Within DD-r2SCAN, the Rh$_{\mathrm{Hf}}$ defect in monoclinic HfO$_2$ (space group P2$_1$/c, #14) (net spin 2 μB at charge +1 and 1 μB at charge 0) (remark: the spin is unsure; the carrier changes its orbital on the way; the host also self-traps holes; from an extrapolated curve; such barriers missed their lab check, and real ones can be far lower) is found to have a classical barrier to hole trapping by the defect in charge state 0, from configuration-coordinate curves of 0.11 eV.